DFT results

gas-phase reaction SeH(OtBu) → SeH(OH) + Me2C=CH2 by transition-state theory on PBE0-D3(BJ) (remark: not checked against measurements) -> log10 k_uni (s⁻¹) in the high-pressure limit at 200 °C -9.2, log10 k_uni (s⁻¹) in the high-pressure limit at 300 °C -5.2, log10 k_uni (s⁻¹) in the high-pressure limit at 400 °C -2.3
α-cristobalite SiO2(101) with 4.9 single silanols per nm², C atom (in C7H20HfN3; bonded to 2 H, N and C; one of 2 alike) of the adsorbed product of the step O-Hf(NEtMe)3* + MeNH2 → O-Hf(NHMe)(NEtMe)2* + HNEtMe (earlier: Hf(NEtMe)4 binds at O-H and loses NEtMe as HNEtMe), coverage 0.61 per nm² by r2SCAN ΔSCF on r2SCAN+rVV10 geometries (remark: its lab check passed, but had no case like this; the product may have lower forms) -> C 1s core-level binding energy (CLBE, from the surface's pre-adsorption vacuum level, aligned to one measured peak) 290.63 eV
dmap adsorbed on Al-terminated θ-CuAl2(001) precovered with 10.9 O per nm², 1.46 nm² cell, dmap: 1-dimethylamino-2-propoxide by rev-vdW-DF2 (remark: this method missed its lab check on clean surfaces; the surface itself rearranges; the layer rearranges into a lower form than its reference; the layer has a lower arrangement that the search missed; may include a further rebuilding of the surface) -> formation energy referenced to gas-phase CH4, H2O, NH3 and H2 1.36 eV, E_ads − E_ads(clean surface), positive if weaker -0.71 eV
surface reaction PtCl(CO)* → Pt(CO)* + Cl* on the Si-terminated PtSi(011) surface (axes b < a < c) by rev-vdW-DF2 (remark: this method missed its lab check) -> activation energy from the adsorbed reactant 0.07 eV
β-Si3N4(0001) with 6.0 OH/nm² and 6.0 NH/nm², HfCl4 adsorbed on a full inhibitor layer of (dimethylamino)trimethylsilane (bound by SiMe3(NMe2) + H* → SiC3H9* + C2H7N; 2.0 per nm²), slab cell with a surface area of 1.50 nm² by ωB97M-V//r2SCAN+rVV10 (remark: not checked against measurements; the slab has a lower form) -> molecular adsorption energy (negative if bound) -0.40 eV
the reaction BH2OC(CH3)(CHC(CH3)(O))* → acac* + BH2* on Rh(211), acac: acetylacetonate by RPBE//rev-vdW-DF2 -> activation energy from the adsorbed reactant 0.69 eV, transition-state level on the energy profile, with the gas-phase reactant as zero 0.23 eV
GaAs (F-43m) at 6.25% Se occupancy of the As site (1.4×10²¹ Se atoms per cm³), regularly spaced neutral dopants, constrained to the pristine r2SCAN cell, no SO coupling by TASK on r2SCAN geometries (remark: the same calculation in HSE06 missed its lab check; the sampled k-points may miss some valleys) -> shift of the absorption edge to higher energy in the dopant-free host with the same number of extra electrons in jellium 0.876 eV, electron optical effective mass (undoped host, same electron concentration, jellium background) 0.237 m_e, bare plasma frequency ωp of the dopant-free host with equally many electrons in jellium 2.83 eV
amorphous InGaZnO4, O atom (bonded to 1 In, 2 Ga and 1 Zn; 2.58 Å from the defect) at an O vacancy holding one H (charge -1; as H on metal; the missing O was bonded to 1 In, 1 Ga and 1 Zn; nearest metals In at 1.5 Å, Ga at 1.6 Å, Ga at 2.6 Å, Ga at 3.5 Å and Ga at 3.6 Å) by LAK on r2SCAN geometries (remark: such values missed their lab check; a learned potential made the glass; the structure isn't a minimum in HSE06; metals trap two of the electrons, and in HSE06 such forms are almost never as stable as charge +1) -> electric quadrupole coupling constant C_Q of the O-17 nucleus 2.57 MHz
the aqueous cleavage of the Si-N bond of SiF3-NHSiH3 (a cluster model of silicon nitride) by HF with H3PO4, 3 further explicit waters, etchant at 1 mol/L, its parts already together, associative path by r2SCAN-D4/SMD//B3LYP-D4 (remark: this method missed its lab check; the change with temperature is unreliable; rough, as its top isn't a saddle; ωB97M-V's Si-N barriers are far below those from measured etch rates) -> decadic logarithm of the Eyring–Polanyi rate per bond in s⁻¹ at 80 °C with the pre-formed etchant complex at 1 mol dm⁻³ 5.5, decadic logarithm of the Eyring–Polanyi rate per bond in s⁻¹ at 160 °C with the pre-formed etchant complex at 1 mol dm⁻³ 7.2
CH3CHCHC_ads → CH2CHCHC_ads + H_ads on aluminum-terminated Al3Ti(110) by rev-vdW-DF2 (remark: this method missed its lab check) -> activation energy from the adsorbed reactant 1.16 eV
gaseous In(NCO)⁻, doublet, anion of: (isocyanato)indium by ωB97X-D3(BJ) -> charge on the In atom from Hirshfeld population analysis (HPA) -0.35 e, Hirshfeld charge on the isocyanato ligand -0.65 e, Hirshfeld Nα − Nβ for the In atom 0.94, Hirshfeld spin population on the isocyanato ligand 0.06
Ru(0001), with a quarter layer of O in hcp hollows (2×2), N atom (in C6H18N3Ti; bonded to 2 C and Ti; one of 2 alike) of the adsorbed product of the step Ti(NMe2)4 → Ti(NMe2)3* + NMe2*, coverage 0.99 per nm² by PBEsol ΔSCF on r2SCAN+rVV10 geometries (remark: not checked against measurements; the product may have lower forms; the hole is probably overscreened in this small cell) -> N 1s binding energy shift with respect to N bound to 2 C and one Ti in gas-phase TDMAT (work function of the adsorbate-free surface added) 0.18 eV
HfF4(100) surface, reaction Hf* + 4 F* + HNMe2(g) → Hf vacancy + HfF3(NMe2)(g) + HF(g) at a top Hf atom (originally bonded to 6 F), A = 1.52 nm² per surface cell by HSE06-D3(BJ)//r2SCAN+rVV10 (remark: r2SCAN+rVV10 missed its lab check on which materials etch) -> overall reaction energy per removed atom 4.27 eV
Ag segregant at the O-terminated Cu(111)/SiO2(0001) coincidence interface (SiO2 as α-quartz), site of lowest segregation energy, one solute atom per 0.66 nm², near-coincidence match of 4:1 surface cells, in-plane rotation 0°, misfit accommodated by straining SiO2 2.8% and 2.8% by r2SCAN meta-GGA (remark: an idealized interface, with no sites tried inside the SiO2) -> distance from the Ag solute to the nearest O atom 2.34 Å, distance from the Ag solute to the nearest Cu atom 2.57 Å, QTAIM charge of the Ag solute 0.10 e, volume of the Voronoi polyhedron around the Ag solute 13.7 Å^3
a-Al2O3 with a surface OH coverage of 7.2 per nm², reaction O-H* + MoOCl4 → O-MoOCl3* + HCl, slab cell with a surface area of 1.11 nm² by HSE06-D3(BJ)//r2SCAN+rVV10 (remark: r2SCAN+rVV10 missed its lab check on barriers; one patch of a glass that a learned potential made; other bonds change too; the slab has a lower form) -> apparent activation energy relative to the separated reactants -1.38 eV
gaseous SiH3(NHMe), name: (methylamino)silane by ωB97X-D3(BJ) -> charge on the Si atom from Hirshfeld population analysis (HPA) 0.34 e, Hirshfeld charge of each terminal hydrogen attached directly to the central silicon -0.08 e, Hirshfeld charge on the methylamido ligand -0.09 e
orthorhombic Ni2 Si1 [Pnma, No. 62], diffusion of interstitial oxygen, along [010], the fastest diffusion direction by PBEsol + harmonic transition-state theory on rescaled r2SCAN geometries and vibrations (remark: not checked against measurements) -> common logarithm of the diffusion constant in m² s⁻¹ at 100 °C -20.2, common logarithm of the diffusion constant in m² s⁻¹ at 400 °C -14.2, common logarithm of the diffusion constant in m² s⁻¹ at 800 °C -11.5, diffusion activation energy Q (from the slope of the Arrhenius plot at 400 °C) 0.98 eV, log₁₀[D₀/(m² s⁻¹)] at 400 °C -6.9
cubic Cu [Fm-3m, No. 225], Ru_Cu–P_Cu defect pair, 108-atom host supercell by r2SCAN meta-GGA -> Ru–P interatomic distance (most energetically favourable geometry identified) 2.33 Å
Si(001)-(2×1) with all other surface sites capped by H, reaction SiHCl3(g) → SiCl3* + H* (dissociative adsorption; SiCl3 goes to the Si atom and H to the Ge atom) at the two atoms of one dimer (bare Si and bare Ge), lateral cell area of 2.36 nm² by rev-vdW-DF2//r2SCAN+rVV10 (remark: not checked against measurements) -> ΔE_ads before reaction (negative if bound) -0.39 eV, energy change on going from the separated reactants to the product -1.94 eV
tetragonal La1 Si2 [I41/amd, No. 141], off-center C_Si by PBEsol + defect scattering theory (remark: not checked against measurements; a host atom left its site as it relaxed) -> Tr(Δρ0)/(3c) (c → 0) 20.5 μΩ cm per at.%
reaction TiI* → Ti* + I* on Si-terminated TiSi(210) (axes b < c < a) by r2SCAN+rVV10//rev-vdW-DF2 (remark: the same calculation in rev-vdW-DF2 missed its lab check; the top lies below the separated reactants or products) -> activation energy from the adsorbed reactant 1.08 eV
gaseous Rh(O2CH)3, name: tris(formato)rhodium by ωB97M-V//ωB97X-D3(BJ) (remark: not checked against measurements) -> vertical electron affinity 0.86 eV, AEA 2.57 eV, anion vertical detachment energy 4.37 eV
single Ru adatom on Mo(110) with 0.25 ML Ga substituted into the top layer by transition-state theory on RPBE with r2SCAN+rVV10's prefactor (remark: not checked against measurements; the added element's arrangement is assumed) -> adatom hop rate per path along the easy diffusion direction at 25 °C 0.00020 s⁻¹, adatom hop rate per path along the easy diffusion direction at 100 °C 0.31 s⁻¹, adatom hop rate per path along the easy diffusion direction at 250 °C 1400 s⁻¹, adatom hop rate per path along the easy diffusion direction at 400 °C 140000 s⁻¹
trigonal N1 Ta2 [P-31m, No. 162], manganese diffusion via vacancies, substituting for Ta, as a complex with a vacant Ta site by optB86b-vdW on r2SCAN geometries (remark: not checked against measurements) -> solute–vacancy binding energy (positive = attractive) 0.27 eV
Li [Im-3m], averaged over orientations, single crystal with fully diffuse surfaces by PBEsol + a Boltzmann size-effect model -> film resistivity ρ at t = 5 nm, T = 295 K 21.7 μΩ cm, film resistivity ρ at t = 10 nm, T = 295 K 16.7 μΩ cm, film resistivity ρ at t = 20 nm, T = 295 K 13.9 μΩ cm, film resistivity ρ at t = 50 nm, T = 295 K 12.1 μΩ cm
amorphous HfO2 with 6.7 OH per nm², H2O adsorbed on a full inhibitor layer of (dimethylamino)trimethylsilane (bound by SiMe3(NMe2) + H* → SiC3H9* + C2H7N; 2.5 per nm²), 1.19 nm² cell by r2SCAN+rVV10 (remark: this method missed its lab check on layers' densities and losses; one patch of a glass that a learned potential made) -> molecular adsorption energy (negative if bound) -1.02 eV
gaseous NbFCl2⁻, quartet, anion of: dichlorofluoroniobium by ωB97X-D3(BJ) -> harmonic wave number ν̃ of vibration 1 of 6 in order of increasing energy 67 cm-1, harmonic wave number ν̃ of vibration 2 of 6 in order of increasing energy 76 cm-1, harmonic wave number ν̃ of vibration 3 of 6 in order of increasing energy 119 cm-1, harmonic wave number ν̃ of vibration 4 of 6 in order of increasing energy 309 cm-1, harmonic wave number ν̃ of vibration 5 of 6 in order of increasing energy 351 cm-1, harmonic wave number ν̃ of vibration 6 of 6 in order of increasing energy 570 cm-1
reaction LuF2⁺(g) → LuF(g) + F⁺(g) by ωB97M-V//ωB97X-D3(BJ) (remark: not checked against measurements) -> 0 K dissociation energy 16.13 eV
the gas-phase dissociative ionization e⁻ + TaH4 → TaH3 + H⁺ + 2 e⁻ by PBE0-D3(BJ)//ωB97X-D3(BJ) (remark: not checked against measurements) -> minimum energy thermochemically required for the reaction at 0 K 16.54 eV
cubic C1 Ta1 [Fm-3m, No. 225], titanium in an interstitial position (Ti_i) by PBEsol on r2SCAN geometries (remark: not checked against measurements) -> dissolution energy of Ti, referenced to bulk Ti 9.00 eV
reaction AlCpCl2* → AlCpCl* + Cl* on Al/Sc-terminated Al3Sc(111) by r2SCAN+rVV10//rev-vdW-DF2 (remark: the same calculation in rev-vdW-DF2 missed its lab check) -> activation energy from the adsorbed reactant 0.19 eV, transition-state level on the energy profile, with the gas-phase reactant as zero -1.67 eV
process HF + Si(NH2)4 → NH3 + SiF(NH2)3 in the aqueous phase, solutes in molecular (undissociated) form, 1 M in pure water, implicit solvation only by ωB97M-V/C-PCM//B3LYP-D4 (remark: checked against only a few measurements) -> reaction free energy at 25 °C -98.0 kJ mol⁻¹